First-principles data

formula; space group; theory; D(E_F) [per eV per atom]
Sc4PNS2; No. 10; r²SCAN; 0.34
potassium zirconium phosphide (K7ZrP4); No. 31; r2SCAN+rVV10; 0.79
intermetallic Y2PtGa10; No. 139; r²SCAN; 0.21
yttrium zirconium sulfide (YZrS); No. 129; r²SCAN; 0.43